DFT results

r2SCAN predicts that sodium hexafluorophosphate (R3) has a formation energy of -3.0 eV per atom. r2SCAN+U predicts that LiMnF4 (P42/mmc) has a formation energy of -2.8 eV per atom.